DFT results

Formula & Space group & Case & Theory & Remark & Result \\
\hline
ordered In0.125Al0.875N & Cm, No. 8 & point defect Cr_Al, ordered alloy, Wyckoff position 4b coordinated by 4 N atoms at 1.89 Å on average, with Cr and Al chemical potentials of -1.55 and -3.06 eV referenced to the pure elements & r2SCAN with HSE06 band edges & an unsure finite-size correction; not checked against measurements & E_f(q = +3, EF = E_VBM) -1.92 eV \\
bare rutile TiO2(110) & - & ordered monolayer of the phosphonic acid C8H19O3P (R-PO(OH)2 → RPO3H* + H*, R = octyl, H* on a surface anion), areal density 2.61 nm⁻², 1-molecule supercell & BEEF-vdW on rev-vdW-DF2 geometries & this kind of calculation missed its lab check; sensitive to the slab's thickness; such changes were mostly too negative & ΔΦ (vacuum level shift, no band bending) -1.12 eV \\
reaction Ti(N(CH3)2)(NH3)* → Ti(HN(CH3)2)(NH2)* on N/Ti-terminated TiN(100) & - & - & optB88-vdW//rev-vdW-DF2 & this method puts whole depositions too far uphill & reaction energy at infinite separation of the adsorbed species -0.07 eV \\
gas-phase reaction InMe2(hfac) → InMe2 + hfac & - & hfac: hexafluoroacetylacetonato & PBE0-D3(BJ) & not checked against measurements & enthalpy of bond dissociation at 298 K 420.6 kJ mol⁻¹; ΔS(298 K, 1 bar) for the reaction 203 J/(mol K) \\